First-principles data

formula	space group	method	GH [GPa]	Young's modulus (Voigt–Reuss–Hill average) [GPa]	stiffness matrix element C11 [GPa]	stiffness matrix element C12 [GPa]	stiffness matrix element C13 [GPa]	stiffness matrix element C33 [GPa]
trigonal Be4Cd2Se3Te3	No. 156	PET-OMat-S (machine-learned potential)	26.06	66.81	80.68	30.02	31.00	121.8